{"formula": "perovskite HfSrS3", "case": "sulfur-site vacancy, crystallographic site 4c, frac. coords. [0.48, 0.25, 0.59]", "xc": "DD-RSH-CAM", "remark": "further charges may be stable", "transition level above valence band (+2/+1) [eV]": 2.57, "transition level below conduction band (+2/+1) [eV]": 0.02, "transition level above valence band (+1/0) [eV]": 2.59, "transition level below conduction band (+1/0) [eV]": 0.00}
{"formula": "orthorhombic AgYSe2", "sg": "P212121, No. 19", "case": "yttrium antisite on the silver site", "xc": "hybrid DFT (HSE06)", "remark": "further charges may be stable", "transition level above valence band (+2/+1) [eV]": 1.68, "transition level below conduction band (+2/+1) [eV]": 0.38, "transition level above valence band (+1/0) [eV]": 2.00, "transition level below conduction band (+1/0) [eV]": 0.06}
{"formula": "monoclinic Na2Te2O5", "sg": "C2/c, No. 15", "case": "substitutional antimony impurity at the tellurium site, 8f site at (0.19, 0.41, 0.45)", "xc": "hybrid DFT (HSE06)", "transition level above valence band (+1/0) [eV]": 0.89, "transition level below conduction band (+1/0) [eV]": 3.20, "transition level above valence band (0/-1) [eV]": 1.06, "transition level below conduction band (0/-1) [eV]": 3.03}
{"formula": "zinc blende CdTe", "sg": "F-43m, No. 216", "case": "tellurium-site vacancy paired with a substitutional gallium impurity at the cadmium site", "xc": "hybrid DFT (HSE06)", "transition level above valence band (+3/+1) [eV]": 0.45, "transition level below conduction band (+3/+1) [eV]": 1.06, "transition level above valence band (+1/-1) [eV]": 1.41, "transition level below conduction band (+1/-1) [eV]": 0.10}
{"formula": "In7AlP8", "sg": "F-43m", "case": "Si on Al's site", "xc": "r²SCAN+rVV10 with HSE06 band edges", "transition level above valence band (+1/0) [eV]": 1.69, "transition level below conduction band (+1/0) [eV]": 0.01}
{"formula": "tetragonal Sn2BeMgP4", "sg": "I-4, No. 82", "case": "phosphorus-site vacancy", "xc": "hybrid DFT (HSE06)", "transition level above valence band (+1/0) [eV]": 0.62, "transition level below conduction band (+1/0) [eV]": 1.25, "transition level above valence band (0/-1) [eV]": 0.98, "transition level below conduction band (0/-1) [eV]": 0.89}
{"formula": "cubic diamond (C)", "case": "hydrogen interstitial defect", "xc": "hybrid DFT (HSE06)", "transition level above valence band (+1/0) [eV]": 1.64, "transition level below conduction band (+1/0) [eV]": 3.66, "transition level above valence band (0/-1) [eV]": 3.95, "transition level below conduction band (0/-1) [eV]": 1.36}
{"formula": "Zn2Si2SbAs3", "sg": "C2", "case": "C on As's site, site 2b at 0 0.76 0.5", "xc": "hybrid DFT (HSE06)", "transition level above valence band (0/-1) [eV]": 0.02, "transition level below conduction band (0/-1) [eV]": 1.36}